Calculated properties

r2SCAN-D4//ωB97X-D3(BJ) predicts that the gas-phase dissociative ionization e⁻ + AsH2(NHtBu) → AsH(NHtBu) + H⁺ + 2 e⁻ (remark: not checked against measurements) has a thermochemical threshold energy at 0 K of 16.34 eV.